First-principles data

With r2SCAN meta-GGA, we obtain for the C interstitial ($\mathrm{C_{i}}$) in B27 titanium monosilicide a binding energy of a single interstitial C atom of -1.66 eV, a lattice volume expansion due to a single carbon interstitial of 4.7 Å3 and a change in total magnetic moment of the cell on adding one C atom of 0.00 μ_B.
With r2SCAN meta-GGA, we obtain for Ba$_{2}$Mg(BO$_{3}$)$_{2}$ [R-3m] an E$_{f}$ of -3.0 eV/atom.
With r2SCAN meta-GGA, we obtain for skutterudite NiSb$_{3}$ an E$_{f}$ of -0.1 eV/atom.
Calculations on the (11-23) surface of Zr2VAl3 [R-3m] with r2SCAN meta-GGA yield an E$_{vac}$ − E$_{F}$ of 4.0 eV.
With r2SCAN+DMFT at 600 K with a fixed double counting, paramagnetic, we obtain for B2 FeCo (double counting: fixed, kelvin: 600) a band gap of the paramagnetic state from DMFT of 0.0 eV, a max. long-lived local moment m$_{z}$ (DMFT, PM phase) of 2.37 μ_B and a largest DMFT instantaneous local moment m$_{inst}$ along the spin quantisation axis of 2.65 μ_B. When FeCo (phase not stated) is measured, the band gap is 0 eV (metallic, no gap).
With r2SCAN meta-GGA, we obtain for LiTi$_{63}$ [Fmm2] a modulus of rigidity of 52 GPa and a Young's modulus E of 136 GPa.
With r2SCAN+rVV10, we obtain for a (10-14) slab of ZrNbC$_{2}$ [R-3m] a surface energy of 1.9 J/m².
With HSE06 hybrid DFT, we obtain for Sc$_{11}$GaAl$_{12}$N$_{24}$ [Pm] a calculated SOC-corrected band gap of 4.41 eV, a theoretical density of 3.52 g/cm3 and a signed distance to the hull of all other phases (positive above) of 187 meV/atom.